Calculated properties

The (110) face of V4MoPt5 in P4/mmm (3.8 Å thin film) was studied in DFT (r2SCAN), where its surface energy equals 2.6 J/m². Within SG4, the (100) face of TiTa in P4/nmm (11.4 Å thin film) is found to have a surface energy of 2.2 J/m². The (10-10) face of Ti3AsSe3 in P6_3/m (8.5 Å thin film) was studied in DFT (PBEsol), where its surface energy equals 1.1 J/m². The (100) face of CaFeNiSi2 in I-4m2 (7.7 Å thin film) was studied in DFT (r2SCAN), where its surface energy equals 1.6 J/m². The (100) face of TiPtAuCu in I-4m2 (9.7 Å thin film) was studied in EAM (force field), where its surface energy equals 1.6 J/m². Within BEEF-vdW, the (100) face of Pd7CuP2 in I4/mmm (3.9 Å thin film) (remark: doubtful: it includes the strain energy of another functional's geometry) is found to have a surface energy of 1.1 J/m². The (0001) face of CaSn2Bi2 in R-3m (8.9 Å thin film) was studied in DFT (PBEsol), where its surface energy equals 0.4 J/m². The (110) surface of YZrCo2 in P4/mmm (9.0 Å film) was studied in DFT (LDA) (remark: doubtful: it includes the strain energy of another functional's geometry), where its surface energy equals 1.6 J/m². Within MACE-MPA-0 (machine-learned potential), the (010) face of vanadyl molybdate (VMoO5) in Cm (5.6 Å thin film) is found to have a surface energy of 0.5 J/m². Within r2SCAN+rVV10, the (010) face of Nb3B4 in Immm (4.9 Å thin film) is found to have a surface energy of 4.1 J/m². Within DFT (LDA), the (001) face of orthorhombic bismuth ferrite (8.1 Å thin film) (remark: not the ground state; doubtful: it includes the strain energy of another functional's geometry) is found to have a surface energy of 1.4 J/m². The (001) face of cadmium diarsenide (CdAs2) in P4_12_12 (20.6 Å thin film) was studied in HISS (remark: doubtful: it includes the strain energy of another functional's geometry), where its surface energy equals 0.4 J/m². The (100) face of HfPtNiZn in I-4m2 (7.9 Å thin film) was studied in DFT (r2SCAN), where its surface energy equals 2.0 J/m². Within AM05, the (110) face of ZrTaC in C2/m (6.1 Å thin film) (remark: doubtful: it includes the strain energy of another functional's geometry) is found to have a surface energy of 3.0 J/m². The (010) face of ordered CaS0.8Se0.2 in C2/m (8.0 Å thin film) was studied in PBEsol+D3 (remark: doubtful: it includes the strain energy of another functional's geometry), where its surface energy equals 1.2 J/m². The (10-10) face of Mg3Ru2PtSn3 in P-62m (19.4 Å thin film) was studied in DFT (PBEsol), where its surface energy equals 1.2 J/m².